First-principles data

With CCSD(T)//ωB97X-D3(BJ), we obtain for the gas-phase dissociation AlCl2(StBu) → AlCl2 + StBu (remark: not checked against measurements) a BDE at 0 K of 3.88 eV.
Calculations on the gas-phase dissociation TiCl3(hfac) → TiCl2(hfac) + Cl (hfac: hexafluoroacetylacetonato) with ωB97M-V//ωB97X-D3(BJ) (remark: not checked against measurements) yield a BDE at 0 K of 2.85 eV.
With r²SCAN-D4//ωB97X-D3(BJ), we obtain for vapor-phase Cr(C6H6)(CO)2 splitting into neutral Cr(C6H6)(CO) and CO fragments (remark: not checked against measurements; a ground state's spin is unsure) a BDE at 0 K of 1.88 eV.
Calculations on the gas-phase dissociation VCpF → VF + Cp with PBE0-D3(BJ)//ωB97X-D3(BJ) (remark: not checked against measurements) yield a BDE at 0 K of 4.50 eV.
With PBE0-D3(BJ)//ωB97X-D3(BJ), we obtain for the gas-phase dissociation MgCp2(OH2) → MgCp(OH2) + Cp (remark: not checked against measurements) a BDE at 0 K of 3.23 eV.
Calculations on the gas-phase dissociation ScPhCl2 → ScCl2 + Ph with B2GP-PLYP-D3(BJ)//ωB97X-D3(BJ) (remark: not checked against measurements) yield a BDE at 0 K of 3.69 eV.
With r²SCAN-D4//ωB97X-D3(BJ), we obtain for the gas-phase dissociation ScCp2(SH) → ScCp(SH) + Cp (remark: not checked against measurements) a BDE at 0 K of 4.25 eV.
With CCSD(T)//ωB97X-D3(BJ), we obtain for the gas-phase dissociation ZnMe(OAc) → Zn(OAc) + CH3 (remark: not checked against measurements) a BDE at 0 K of 3.22 eV.
Calculations on vapor-phase Cr(CO)4(PF3) splitting into neutral Cr(CO)3(PF3) and CO fragments with ωB97M-V//ωB97X-D3(BJ) (remark: not checked against measurements) yield a BDE at 0 K of 1.60 eV.
Calculations on the gas-phase dissociation InMe2(iPr-amd) → InMe2 + iPr-amd (iPr-amd: N,N'-diisopropylacetamidinato) with B2GP-PLYP-D3(BJ)//ωB97X-D3(BJ) (remark: not checked against measurements) yield a BDE at 0 K of 3.93 eV.
Calculations on the dissociation of MgH(NiPr2) into Mg(NiPr2) and H in the gas phase with ωB97M-V//ωB97X-D3(BJ) (remark: not checked against measurements) yield a BDE at 0 K of 3.15 eV.
Calculations on the gas-phase dissociation WMe5 → WMe4 + CH3 with CCSD(T)//ωB97X-D3(BJ) (remark: not checked against measurements) yield a BDE at 0 K of 1.80 eV.
With CCSD(T)//ωB97X-D3(BJ), we obtain for the gas-phase dissociation Nb(OEt)2 → Nb(OEt) + OEt (remark: not checked against measurements; a structure keeps a stray imaginary mode) a BDE at 0 K of 5.39 eV.
Calculations on the gas-phase dissociation ScCl2(OSiMe3) → ScCl(OSiMe3) + Cl with ωB97M-V//ωB97X-D3(BJ) (remark: not checked against measurements) yield a BDE at 0 K of 5.25 eV.
Calculations on the gas-phase dissociation Zr(SiH3)(NMe2)3 → Zr(NMe2)3 + SiH3 with B2GP-PLYP-D3(BJ)//ωB97X-D3(BJ) (remark: not checked against measurements) yield a BDE at 0 K of 2.95 eV.
With CCSD(T)//ωB97X-D3(BJ), we obtain for the gas-phase dissociation BCl2(Me-amd) → BCl(Me-amd) + Cl (Me-amd: N,N'-dimethylacetamidinato) (remark: not checked against measurements) a BDE at 0 K of 4.46 eV.